r²SCAN+rVV10 run on EtOH adsorbed on bare amorphous HfO2, coverage 0.84 × 10¹⁴ cm⁻², molecular state (remark: one small patch, and a learned potential made the glass; at best metastable, as a reacted form is lower in r2SCAN+rVV10) finished: d_min(O_ads-Hf_surf) = 2.14 Å, shortest H-bond donated by the adsorbate (O–H···O, H···acceptor distance) = 1.38 Å, largest adsorption-induced change in O-H bond length = 0.121 Å, largest adsorption-induced change in C-O bond length = 0.019 Å